Calculated properties

HSE12s run on cubic LaOH [F-43m, #216] finished: calculated bandgap energy = 4.87 eV
LDA run on monoclinic WMoSSe3 [P21/m, #11] finished: calculated bandgap energy = 0.81 eV
PBEsol run on tetragonal Sc4RuCo (100) surface [I422, #97], 6.3 Å thick film finished: calculated bandgap energy = 0.00 eV
HSE06 run on tetragonal Y2NiZn (110) surface [P4/mmm, #123], 7.2 Å thick film finished: calculated bandgap energy = 0.00 eV